formula, symmetry, case, method, remark, result
NiSn, -, "(11-20)-oriented slab, with a thickness of about 14 Å", GGA-PBEsol, -, computed band-gap energy 0.00 eV
(001)-oriented tetragonal MgAgBi surface, P4/nmm, 6.9 Å thick film, HSE06, -, computed band-gap energy 0.00 eV
orthorhombic BeZnS2, Pmn21, -, r²SCAN, -, atomic volume 16.9 Å³ per atom
Pd3Pt3NiSn, Amm2, -, GGA-PBEsol, -, atomic volume 14.8 Å³ per atom
Ca2ScSbO6, P21/c, -, MACE-MPA-0+D3(BJ) (machine-learned potential), -, atomic volume 12.3 Å³ per atom
monoclinic RhCuSe4, P2/m, "Mn_Cu defect, 1 out of 4", WC, doubtful: it includes the strain energy of another functional's geometry, energy of substitution -0.91 eV
cubic BaF2, Fm-3m, "Lu_Ba defect, 1 out of 8", HSE06, doubtful: it includes the strain energy of another functional's geometry, energy of substitution 1.83 eV
tetragonal Ca2PtPd3Ga4, P-4m2, "Ga_Pd× defect (4-fold site), periodic cell with 30 atoms", HSE06, -, electronic density of states near the Fermi level (within about 0.4 eV) 0.397 states/eV per atom
(110)-oriented tetragonal RhPt2Zn3 surface, P4/mmm, 10.7 Å thick film, r²SCAN+SOC, -, surface energy per unit area 1.63 J/m^2
triclinic K2B2S7, P-1, "V_S× defect (site 2 of 4), 44 atoms per supercell, pure elements as reference", MS1, doubtful: it includes the strain energy of another functional's geometry, energy of formation 0.82 eV
tetragonal Sr2PtH4, I4/mmm, "Ag_Pt defect, 1 out of 5", PET-OMat-S (machine-learned potential), -, energy of substitution 1.22 eV
rhombohedral CaAg2Ga, R-3m, -, HISS, -, computed band-gap energy 0.00 eV
(001)-oriented orthorhombic Bi2SSe2 surface, Pnma, 11.5 Å thick film, r²SCAN+rVV10, -, electron affinity 4.20 eV
Mo2CoB2, Immm, "(100) surface, 11.0 Å film", r²SCAN+rVV10, -, work function Φ 4.53 eV
Au2AgIn2Sn, P-4m2, "Zn substituting for Au, 1 in 8", r²SCAN, -, lattice parameter a 4.645 Å; lattice parameter c 6.397 Å; average distance from the dopant site to its 8 nearest neighbors 2.777 Å; per-atom volume change ΔV/V_0 -0.679 %
hexagonal SrHf3N4, P63/mmc, "As_N defect (6-fold site), 1 out of 24", r²SCAN, -, electronic density of states near the Fermi level (within about 0.4 eV) 0.221 states/eV per atom
monoclinic Ba3Ga4Si2, C2/m, "Al_Si defect, 1 out of 6", GGA-PBEsol, -, electronic density of states near the Fermi level (within about 0.4 eV) 0.529 states/eV per atom
(010)-oriented orthorhombic ordered Ge0.5Si0.5O2 surface, Cmmm, 9.2 Å thick film, GW (G0W0 from r²SCAN), -, computed minimum vertical band gap 5.489 eV
monoclinic Zr4GeP2, P21/m, "Zr_Ge× defect, periodic cell with 28 atoms", r²SCAN+SOC, -, electronic density of states near the Fermi level (within about 0.4 eV) 0.532 states/eV per atom
trigonal Al5BN3As3, P3m1, -, r²SCAN+rVV10, -, electronic density of states near the Fermi level (within about 0.4 eV) 0.078 states/eV per atom
(001)-oriented orthorhombic ScPtIn2 surface, Cmcm, 11.4 Å thick film, r²SCAN+SOC, -, work function Φ 4.05 eV
monoclinic InAl5P2As4, Pm, "V_As× defect (site 3 of 4), periodic cell with 24 atoms", HSE06, -, computed largest energy gap near the Fermi level 0.571 eV; computed E_gap (HOMO-LUMO) 0.000 eV
2H-WTe2, -, "Hf_W defect, 1 out of 8", r²SCAN+SOC, -, computed E_gap (HOMO-LUMO) 0.017 eV
CeNbO4, C2/c, "Cr substituting for Nb, 1 in 4", GGA-PBEsol, -, electronic density of states near the Fermi level (within about 0.4 eV) 1.359 states/eV per atom; DOS spin polarization near E_F 60.07 %; net magnetic moment of the simulation cell (spin only) 5 μB